Computed values

rhombohedral Mg3TeO6 in R-3, T = 600 K / r2SCAN meta-GGA / κL 4.2 W/m-K / lattice contribution to thermal conductivity in the isotopically pure limit 4.2 W/m-K / κL at 100 nm grain size 3.5 W/m-K / lattice heat diffusivity 1.2 mm²/s / CV per unit volume 3.43 MJ/(m³ K) / heat-capacity-weighted anharmonic linewidth-to-frequency ratio in percent 3.9
Ag2GeF6 in P21/c / r2SCAN meta-GGA (remark: without LO-TO splitting) / highest optical phonon frequency at Γ 609 1/cm